First-principles data

| Crystal | Space group | System | Theory | Remark | Result | experimental value |
|---|---|---|---|---|---|---|
| tetragonal yttrium dicarbide | - | S_C center, 3.12% S doping | hybrid DFT (HSE06) | - | N(E) within ~0.4 eV of EF 0.220 states/eV per atom | - |
| NiWO4 | P2/c | Se substituting for O (next to 1 Ni and 2 W), 1 in 16 | DFT-PBEsol | not the ground state; doubtful: the moment doesn't fit the electron count, so bands are partly filled on this k-mesh | cell spin magnetic moment 7.881 μ_B; maximum site-projected spin moment 1.530 μ_B | - |
| GeSe5Sn4 | I4 | Pb_Ge center, substitution level 1/4 | PET-OMat-S (machine-learned potential) | - | substitution energy -0.69 eV | - |
| zirconium vanadate | Pa-3 | Pd_Zr center, substitution level 1/4 | hybrid DFT (HSE06) | - | calculated widest band gap in the vicinity of the Fermi level 2.942 eV; calculated energy separation between the highest filled and lowest empty states 2.942 eV | undoped ZrV2O7 (Pa-3): optical gap 2.05 eV (ceramic, 298 K, UV-vis absorption) |
| Al5Co2 | P6_3/mmc | Sb_Al center (next to 6 Al and 6 Co), substitution level 1/20 | DFT-PBEsol | doubtful: the average over energy may be far from the value at the Fermi level itself, and can even change the other way | N(E) within ~0.4 eV of EF 0.326 states/eV per atom | - |
| CuKTe | P6_3/mmc | Cd_Cu center, substitution level 1/8 | DFT-PBEsol | doubtful: the moment doesn't fit the electron count, so bands are partly filled on this k-mesh | calculated energy separation between the highest filled and lowest empty states 0.000 eV | - |
| MgHfSb | P4/nmm | - | r²SCAN+SOC | - | N(E) within ~0.2 eV of EF 0.298 states/eV per atom | - |
| Cd5InHg2Zn4S12 | Cm | close pair | DFT (r2SCAN) | doubtful | pair interaction energy (negative = attractive) 0.169 eV | - |
| YSc4Pd5 | P4/mmm | (101) surface, 6.5 Å film | DFT-PBEsol | - | electron work function 3.75 eV | - |
| Ge4S2SeTe | Cc | I substituting for Te, 1 in 4 | r²SCAN+rVV10 | - | substitution energy 0.51 eV | - |
| GaGeMn | P4/nmm | Pb_Ge center, 12.5% Pb doping | DFT-PBEsol | - | N(E) within ~0.4 eV of EF 0.574 states/eV per atom; spin polarisation in the vicinity of the Fermi level -36.73 %; cell spin magnetic moment 13.32 μ_B; maximum site-projected spin moment 1.898 μ_B | - |
| Ag5CaF8 | I-4 | Cu_Ag center (4-fold site), substitution level 1/10 | MACE-MPA-0 (machine-learned potential) | doubtful | substitution energy -0.80 eV | - |
| AgHfInPd(110) surface | F-43m | film 11.6 angstroms in thickness | DFT (LDA) | doubtful: it includes the strain energy of another functional's geometry | γ_surf 1.65 J/m² | - |
| AgAl2Ti | P4/mmm | Ti_Ag^0 center, 32-atom host supercell, chemical potentials taken from the elemental phases | DFT (r2SCAN) | - | energy of formation -0.05 eV | - |
| Co3Fe2Ni3 | P-1 | - | hybrid DFT (HSE06) | - | net magnetic moment μ 1.77 μB per atom | - |
| Mg2C3 | Pnnm | (001) surface, 3.7 Å film | hybrid DFT (HSE06) | - | calculated E_gap 2.25 eV | - |
| F3PS4Sn3 | R3 | H_i^0 center, supercell size: 33 atoms | BEEF-vdW | - | cell spin magnetic moment 1 μ_B; maximum site-projected spin moment 0.165 μ_B | - |
| Mg6GeO8 | Fm-3m | - | DFT (LDA) | doubtful: it includes the strain energy of another functional's geometry | E_form -2.87 eV atom⁻¹ | - |
| Cu4FeS4 | I-42m | Co_Fe center, substitution level 1/4 | PBEsol+DMFT | - | maximum dynamically screened moment of a d shell in the paramagnetic state 2.853 μ_B; largest instantaneous d-shell magnetic moment 3.050 μ_B | - |
| Al6RuSi2 | P31m | Al_Si^0 center, supercell size: 27 atoms | r²SCAN+SOC | - | N(E) within ~0.4 eV of EF 0.298 states/eV per atom | - |
| TaW2Mo | Imm2 | neutral Mo vacancy, 36-atom cell | DFT (r2SCAN) | - | N(E) within ~0.4 eV of EF 0.502 states/eV per atom | - |
| IrMgRhTi | F-43m | Mg_Ir^0 center, supercell size: 32 atoms | r²SCAN+SOC | - | N(E) within ~0.4 eV of EF 0.274 states/eV per atom | - |
| PdRh2Si2 | P4/mbm | - | DFT-PBEsol | - | elastic stiffness coefficient c33 414.0 GPa; elastic stiffness coefficient c44 72.80 GPa; ν_VRH 0.349; longitudinal sound velocity vl (polycrystalline) 6.066 km s⁻¹; transverse sound velocity vt of the polycrystalline aggregate 2.920 km s⁻¹; Debye temperature derived from elastic moduli 413.4 K | - |
| BaAu5 | P6/mmm | (10-10) surface, 8.0 Å film | r²SCAN+rVV10 | doubtful: it includes the strain energy of another functional's geometry | γ_surf 1.26 J/m² | - |